First-principles data

Na2ZnP2O7 [P42/mnm, #136] was studied in DFT-HSE06, where its calculated E_g^dir equals 6.11 eV and its calculated E_g (with SOC) equals 6.10 eV.

C16H17AlBrNS [P-1, #2] was studied in r2SCAN+rVV10, where its calculated E_g^dir equals 2.67 eV.

VCl5 [P-1, #2] was studied in DFT-HSE06, where its calculated E_g^dir equals 2.11 eV and its calculated E_g (with SOC) equals 1.99 eV.

ScOF [Pnma, #62] was studied in DFT-HSE06, where its calculated E_g^dir equals 7.06 eV and its calculated E_g (with SOC) equals 6.92 eV.

Ba2SiS4 [P21/m, #11] was studied in DFT-HSE06, where its calculated E_g^dir equals 4.15 eV and its calculated E_g (with SOC) equals 4.11 eV.

Within r2SCAN+rVV10, BaThSb2 [R-3m, #166] is found to have a calculated E_g^dir of 0.65 eV and a calculated E_g (with SOC) of 0.07 eV.

Within DFT-HSE06, Sr4(BO3)2(O2) [P-1] is found to have a calculated E_g^dir of 4.90 eV and a calculated E_g (with SOC) of 4.88 eV.

RuGe4P4 [P1, #1] was studied in DFT-HSE06, where its calculated E_g^dir equals 2.00 eV and its calculated E_g (with SOC) equals 1.90 eV.

Within DFT-HSE06, Rb6MgCl8 [Fm-3m] is found to have a calculated E_g^dir of 5.98 eV and a calculated E_g (with SOC) of 5.87 eV.

Within DFT-HSE06, TiAt2Br [Amm2, #38] is found to have a calculated E_g^dir of 1.50 eV, a calculated E_g (with SOC) of 1.21 eV and a calculated lowest direct energy gap with spin–orbit effects of 1.43 eV.

Within DFT-HSE06, C18H16ClNO [P21, #4] is found to have a calculated E_g^dir of 4.27 eV and a calculated E_g (with SOC) of 4.17 eV.

Rb3CaMg2Br9 [P-3m1, #164] was studied in r2SCAN+rVV10, where its calculated E_g^dir equals 4.57 eV.

Within DFT-HSE06, C10H12F6O6 [P21/c, #14] is found to have a calculated E_g^dir of 7.26 eV and a calculated E_g (with SOC) of 7.22 eV.

Mn3Sb(PO4)4 [Cm, #8] was studied in r2SCAN+U, where its calculated E_g^dir equals 0.05 eV and its calculated E_g (with SOC) equals 0.05 eV.

Within DFT-HSE06, PSeS3 [P21/c] is found to have a calculated E_g^dir of 2.62 eV and a calculated E_g (with SOC) of 2.54 eV.

TaNbRh2Sn2 [Pm, #6] was studied in DFT-HSE06, where its calculated E_g^dir equals 1.49 eV, its calculated E_g (with SOC) equals 1.43 eV and its calculated lowest direct energy gap with spin–orbit effects equals 1.45 eV.

Mg(NH3)2Cl2 [Imma, #74] was studied in GW (G0W0@r2SCAN), where its calculated E_g^dir equals 8.30 eV, its quasiparticle residue at the top of the valence band equals 0.82 and its renormalisation factor Z at the conduction-band minimum equals 0.87.

Within DFT-HSE06, RbTl(SO4)2 [R32, #155] is found to have a calculated E_g^dir of 3.91 eV, a calculated E_g (with SOC) of 3.90 eV and a calculated lowest direct energy gap with spin–orbit effects of 3.92 eV.

Cs3Na3CdCl8 [R-3m, #166] was studied in r2SCAN+rVV10, where its calculated E_g^dir equals 4.59 eV.

Within DFT-HSE06, C11H10O2 [P-1, #2] is found to have a calculated E_g^dir of 3.74 eV and a calculated E_g (with SOC) of 3.63 eV.

C6H20N3O8P [P21] was studied in DFT-HSE06, where its calculated E_g^dir equals 6.15 eV and its calculated E_g (with SOC) equals 6.11 eV.

Within DFT-HSE06, CsAgPaTe3 [P21/m, #11] is found to have a calculated E_g^dir of 1.51 eV.

Within DFT-HSE06, Ba3La2(CO3)5F2 [C2/m, #12] is found to have a calculated E_g^dir of 6.45 eV and a calculated E_g (with SOC) of 6.37 eV.

CsRb(BH4)2 [R-3m, #166] was studied in DFT-HSE06, where its calculated E_g^dir equals 7.01 eV and its calculated E_g (with SOC) equals 6.87 eV.